Compound  Symmetry  System  Method  Remark  Result
H₃PO₄-assisted hydrolysis of the Si–N bond of Si(OH)₂-NH in the Si(OH)₂NH(SiH₂NH)₃ ring (a silicon nitride cluster model) in aqueous solution  -  explicit solvation by 3 further H2O, 1 mol dm⁻³ etchant, associative mechanism as an alternative to the lowest route found  r²SCAN-D4/SMD//B3LYP-D4  this method missed its lab check; ωB97M-V's Si-N barriers are far below those from measured etch rates  free energy of activation ΔG_act (25 °C, max. rise from reactants or any prior minimum) 47.6 kJ mol⁻¹
Pd4 cluster on Cu(111)  -  no chemical reaction with the support  DFT-PBEsol  the same calculation in r2SCAN+rVV10 missed its lab check; a larger cell may hold a lower, longer shape  energy of the heaped or upright form less the flat-lying form 1.40 eV
H-covered Si(110)  -  reaction SiH3(g) + H* → SiH4(g) (abstraction by a radical) at a surface Si atom, 1.25 nm² cell  RPBE//r²SCAN+rVV10  r2SCAN+rVV10 missed its lab check on barriers; no saddle was found; the barrier from the intact adsorbed state is unknown  effective energy barrier including the desorption step (largest climb from any state to any later state) 0.00 eV
cleavage of the Ta–O bond by HCl in water for the TaO(OH)₂-OTaO(OH)₂ cluster model of Ta₂O₅  -  via initial addition of the incoming ligand to the metal, 1 M etchant as a preformed complex, 3 added explicit waters  ωB97M-V/SMD//B3LYP-D4  this method missed its lab check; includes the metal's uptake of water; the metal may hold too few waters; forms with a further bridge, which can be much lower, were left out  Gibbs free energy of the reactant complex relative to the separated reactants at 25 °C -92.5 kJ mol⁻¹; ΔG of TS1 for Ta-Cl bond formation at 25 °C with respect to the separate reactants -57.1 kJ mol⁻¹; ΔG of the intermediate vs. separated reactants (bond intact, new ligand other than H2O on the metal, 25 °C) -91.2 kJ mol⁻¹; relative free energy of the product complex (PC) at 25 °C, with the sum of the isolated reactants set to zero -67.6 kJ mol⁻¹
Pt_6 cluster on the clean W-terminated WC(0001) surface  -  lowest-energy isomer identified, without surface reaction  DFT-PBEsol  the same calculation in r2SCAN+rVV10 missed its lab check; a larger cell may hold a lower, longer shape; the program warned about an electronic state  per-atom atomisation energy of the adsorbed cluster into gas-phase atoms, leaving the clean slab 7.15 eV
Si substituting for one Al atom at a depth of 5.5 Å in Al-terminated γ-TiAl(110)  -  Miller indices in the 4-atom cell setting  r²SCAN+rVV10 on rescaled rev-vdW-DF2 geometries  the same calculation in rev-vdW-DF2 missed its lab check on pure metals; the slab may have a lower magnetic state  substitutional formation energy E_form (Si supplied by solid silicon, Al removed to solid aluminum) -0.36 eV
reaction in which H₂O₂ in water oxidizes the silicon–germanium bond of the SiGe model cluster SiH₂(OH)-Ge(GeH₃)₃  -  extra explicit H2O: 3, etchant: 1 mol/L, reaction type: multistep oxidation  ωB97M-V/C-PCM//B3LYP-D4  this method missed its lab check  Gibbs free energy of the reactant complex relative to the separated reactants at 25 °C 36.8 kJ mol⁻¹; Gibbs energy change from the separated reactants to the first intermediate (adduct) at 25 °C 97.4 kJ mol⁻¹; relative Gibbs energy of the adduct INT2 (25 °C, separated reactants as zero) 44.2 kJ mol⁻¹; Gibbs energy of the third transition state relative to the separated reactants (Ge-O forms, Si-Ge breaks, O-O breaks and H transfer, 25 °C) 85.2 kJ/mol; relative free energy of the product complex (PC) at 25 °C, with the sum of the isolated reactants set to zero -414.1 kJ mol⁻¹
monoclinic HfO2  P21/c  S on O's site next to interstitial H, charge +1, on the O site with 3 Hf at 2.04 to 2.14 Å  DFT (r2SCAN)  such values missed their lab check  initial-state O 1s core-level binding-energy shift relative to the perfect crystal (single atom 3.8 Å from the defect center, lower value of the 2 inequivalent sites at that distance) 0.20 eV; initial-state ΔEB(O 1s) w.r.t. perfect crystal (one atom at r = 3.8 Å from defect center, higher-valued of 2 site types at this r) 0.45 eV; initial-state shift in O 1s core-electron binding energy (ΔCEBE) from its perfect-crystal value, for a single atom 4.0 Å from the defect center 0.17 eV; initial-state shift in O 1s core-electron binding energy (ΔCEBE) from its perfect-crystal value, for a single atom 4.1 Å from the defect center -0.03 eV; initial-state shift in O 1s core-electron binding energy (ΔCEBE) from its perfect-crystal value, for a single atom 4.4 Å from the defect center 0.34 eV; initial-state shift in O 1s core-electron binding energy (ΔCEBE) from its perfect-crystal value, for a single atom 6.1 Å from the defect center 0.39 eV
reaction Ir(C2H4)2Cp(g) + 5/2 HCHO(g) → Ir(s) + 9/2 C2H4(g) + 5/2 CO(g)  -  -  r²SCAN+rVV10//rev-vdW-DF2  this method missed its lab check, putting depositions too far uphill  E_elec(products) − E_elec(reactants) 0.99 eV; ΔG at 200 °C with each gas at 1 bar -1.89 eV; ΔG at 300 °C with each gas at 1 bar -2.46 eV; ΔG at 400 °C with each gas at 1 bar -3.01 eV
the aqueous oxidation of the Ge-H bond of Ge(GeH3)2(SiH3)-H (a cluster model of SiGe) by H2O2  -  3 further explicit waters, etchant at 1 mol/L, one-step oxidation  PBE0-D3(BJ)/SMD//B3LYP-D4  this method missed its lab check; B3LYP-D4 and ωB97M-V disagree, so the saddle may be misplaced; ωB97M-V's barriers for Ge and SiGe are far above those from measured etch rates  free energy of activation ΔG_act (25 °C, max. rise from reactants or any prior minimum) 120.6 kJ mol⁻¹; base-10 logarithm of the per-bond Eyring rate in s⁻¹ at 25 °C and an etchant concentration of 1 mol L⁻¹ -8.3
intralayer interstitial Zr in free-standing monolayer ZrSe₂ (1T phase)  -  -  r²SCAN+rVV10  depends on the cell's size; the same atoms are lower as another defect; not checked against measurements  charge-neutral formation energy, hcp Zr reference 0.94 eV; formation energy of the neutral defect under Zr-rich conditions 0.94 eV; formation energy of the neutral defect under Se-rich conditions 5.42 eV
reaction Ru(C2H5)Cp(CO)2* + O* → Ru(cyclo[CCHCHCHCH])(C2H5)(CO)2* + OH* on Ru(0001) precovered with 7.5 O per nm²  -  1.59 nm² of surface per periodic cell  optB88-vdW//rev-vdW-DF2  the same calculation in rev-vdW-DF2 missed its lab check on clean surfaces' barriers; an adsorbed state may be short-lived; a lower minimum lies just before the saddle  barrier height from the separately adsorbed reactants 0.53 eV
free-standing α-Ga₂O₃(101̄0) thin film (corundum, R3̄c, 6 cation layers)  -  clean slab, indexed to a 5.0 × 5.0 × 13.4 Å bulk cell  r²SCAN+rVV10  not checked against measurements  mean QTAIM charge of the cations in cation plane 1 from the surface (top and bottom averaged) 1.85 e; mean QTAIM charge of the cations in cation plane 2 from the surface (top and bottom averaged) 1.96 e; mean QTAIM charge of the cations in cation plane 3 from the surface (top and bottom averaged) 1.96 e
TiF(a) → Ti(a) + F(a) on the Si-terminated (111) face of the C54 polymorph of TiSi₂  -  -  RPBE//rev-vdW-DF2  -  transition-state energy relative to the adsorbed reactant 1.03 eV
gas-phase reaction SiCp(NMe2)3 → Si(NMe2)3 + Cp  -  -  r²SCAN-D4//PBE0-D3(BJ)  not checked against measurements  BDE_298 287.5 kJ mol⁻¹
free pair of neutral aluminum and tantalum atoms  -  lowest state identified, spin-unrestricted SCF  scalar-relativistic CCSD(T)  less sure, as one determinant describes the pair poorly; unlike r2SCAN's  net unpaired electron count at an internuclear distance of 2 Å 0.00
aqueous [Ce(OH)2(H2O)5]⁺  -  capped trigonal prismatic, doublet  B3LYP-D4/C-PCM with 12 explicit outer waters  -  average Ce–O(hydroxide) bond length 2.346 angstrom; mean Ce–O(H2O) bond length 2.632 angstrom; mean number of hydrogen bonds accepted from the solute by outer-shell water molecules 10; mean H-bond count with outer waters (solute as acceptor) 7
Si₀.₅Ge₀.₅(100)-(2×1), with one F on each dimer atom  -  etch step F2(g) → F (on its neighbour Si and a further Si) + F (on its neighbour Si), with the surface's Si-Si parted (the first reaction of F2 near the Ge-Si dimer bond of (*Si)2(*SiF)GeF), site with one Ge atom initially bonded to one F (1.74 Å) and three Si (2.40, 2.41, 2.46 Å), 1.22 nm² surface cell  RPBE//r²SCAN+rVV10  r2SCAN+rVV10 missed its lab check on barriers; another bond may react more easily; one random arrangement of the alloy; the saddle may be that of another motion  intrinsic barrier from the adsorbed state 0.07 eV; apparent activation barrier relative to the separated reactants 0.30 eV; energy barrier for the back reaction 5.51 eV; maximum energy climb along the reaction path, from any state to a later one 0.30 eV
clean TiN(100) versus NH₂/NH-terminated amorphous Si₃N₄ (4.3 and 4.3 nm⁻², respectively)  -  initial uptake of tricarbonyl(2,3-dimethylbutadiene)ruthenium after the inhibitor ethanol (100 Pa; a full layer wherever it stays), precursor supplied at 10 Pa  transition-state theory on r²SCAN+rVV10 (no better than guessing on published processes)  this method missed its lab check on sticking probabilities; first steps on ideal surfaces, not a film's selectivity; one patch of a glass that a learned potential made; the limits are for a further step that takes 1 s or no time; the slab has a lower form; this approach missed its lab check on selectivity; uptake on Si3N4 is rough; uptake on TiN(100) is rough  lower limit of log10 of the uptake rate on TiN(100) over that on Si₃N₄ at 150 °C -13.9; lower limit of log10 of the uptake rate on TiN(100) over that on Si₃N₄ at 250 °C -14.3; lower limit of log10 of the uptake rate on TiN(100) over that on Si₃N₄ at 350 °C -14.6; upper estimate of the log10 relative uptake rate, TiN (100) versus Si₃N₄, at 150 °C -8.8; upper estimate of the log10 relative uptake rate, TiN (100) versus Si₃N₄, at 250 °C -7.5; upper estimate of the log10 relative uptake rate, TiN (100) versus Si₃N₄, at 350 °C -6.7
wurtzite AlN with Gd on 8.33% of the cation sites  -  (0001) film at -2% biaxial strain, one quasi-random Al44Gd4N48 cell, uniform polarization reversal through the layered hexagonal structure  DFT (r2SCAN)  -  spontaneous polarization Ps (half the switched charge along c) 136.9 μC/cm2
Pt2Si3  P63/mmc  r2SCAN structure  r²SCAN + SOC  -  resistivity–mean free path product for transport along a, constant-λ approximation 11.6 ×10⁻¹⁶ Ω m²; resistivity–mean free path product for transport along c, constant-λ approximation 23.0 ×10⁻¹⁶ Ω m²; ρλ product (constant mean free path, from the direction-averaged conductivity) 13.9 ×10⁻¹⁶ Ω m²
amorphous Al2O3 with 7.2 OH per nm², carrying the product of Mo(cht)(CO)3 → Mo(cht)(CO)2* + CO  -  H2 adsorbed, cell footprint 1.11 nm²  rev-vdW-DF2//r²SCAN+rVV10  not checked against measurements; one patch of a glass that a learned potential made; the slab has a lower form  energy of molecular adsorption, with negative values meaning bound -0.13 eV
an isolated pair of neutral H and W atoms  -  lowest electronic state found, spin-unrestricted  scalar-relativistic r²SCAN  -  net unpaired electron count at an internuclear distance of 0.07 Å 5; net unpaired electron count at an internuclear distance of 0.1 Å 5; net unpaired electron count at an internuclear distance of 0.125 Å 5; net unpaired electron count at an internuclear distance of 0.15 Å 5; net unpaired electron count at an internuclear distance of 0.2 Å 5; net unpaired electron count at an internuclear distance of 0.25 Å 5
Al₃Ru₂  I4/mmm, no. 139  V_{Al} center  DFT-PBEsol  the same calculation in r2SCAN missed its lab check on diffusion in compounds; a lower path may exist; uses lower magnetic states in which it wasn't relaxed  Em along c 2.01 eV; defect formation energy plus migration barrier along the c axis, stoichiometric crystal at 300 °C 4.24 eV
Ni₃Si in the amorphous state  -  quenched from the melt, no thermal motion  r²SCAN + Kubo-Greenwood on PBEsol geometries  this method missed its lab check on glasses; one sample is partly crystalline; a learned potential made the glass  residual resistivity ρ0 90.2 μΩ-cm
HfZrO4  Pc  vacancy of Zr, polar orthorhombic phase, Hf and Zr in alternate (001) planes, charge -3, spin 1/2, about C1 symmetry, nucleus: Hf with 7 O at 2.01 to 2.28 Å, 2.12 Å from the atom with the most spin  DD-PBE0 on HSE06 geometries  this charge is never the stable one  net unpaired spin inside the atomic Voronoi polyhedron -0.009 electrons
H at an interstitial site in amorphous In-Ga oxide (In:Ga = 2:1 at. ratio)  -  structure 2, 180 atoms per cell  DFT (r2SCAN)  a learned potential made the glass; not checked against measurements; the RPA puts such levels lower in energy  (+1/-1) transition level below the conduction band minimum (most stable site for each charge state, hydride only for charge -1) -1.28 eV
4H-SiC  -  Oᵢ–Oᵢ center, 4H polytype, charge -2, Cs symmetry, local vibrational mode: the only one found about its light atoms, an asymmetric C-O-Si stretch  RPBE at r²SCAN's lattice  -  harmonic vibrational wavenumber 1117 cm⁻¹
methylated amorphous SiO₂ with 2.8 × 10¹⁴ Si-CH₃/cm² and 1.4 × 10¹⁴ OH/cm² (SiOCH model)  -  bis(ethylcyclopentadienyl)ruthenium adsorbed on a full inhibitor layer of benzoic acid (bound by PhCOOH + OH* → C7H5O2* + H2O; 0.7 per nm²), cell footprint 1.45 nm²  HSE06-D3(BJ)//r²SCAN+rVV10  not checked against measurements; one patch of a glass that a learned potential made; the slab may have a lower form  energy of molecular adsorption, with negative values meaning bound -0.92 eV
AlZr₂  I4/mcm, no. 140  single-crystalline, (100) top surface, I ∥ [001], specularity parameter p = 0 at all surfaces  r²SCAN + a Boltzmann size-effect model  not checked against measurements; its bulk resistivity comes from a calculation that missed its lab check  resistivity at 295 K for a film thickness of 5 nm 37.3 μΩ-cm; resistivity at 295 K for a film thickness of 10 nm 34.4 μΩ-cm; resistivity at 295 K for a film thickness of 20 nm 33.0 μΩ-cm
wurtzite ZnO  P63mc  Ru on Zn's site, charge +3, spin 1/2, about Cs symmetry, nucleus: O with 1 Ru at 1.77 Å and 2 Zn at 2.17 Å, 1.77 Å from the atom with the most spin  r²SCAN on HSE06 geometries  in a test radical the isotropic part was over 25% off the all-electron value  Fermi contact hyperfine coupling a_iso of ¹⁷O -20.1 MHz; ¹⁷O axial hyperfine parameter b with A∥ = a + 2b -25.9 MHz
HfSiO4  I41/amd  vacancy of O next to a vacancy of O, charge -1, spin 1/2, about C1 symmetry, nucleus: Si with 3 O at 1.69 to 1.70 Å, 3.02 Å from the atom with the most spin  r²SCAN on HSE06 geometries  this charge is never the stable one  net unpaired spin inside the atomic Voronoi polyhedron 0.086 electrons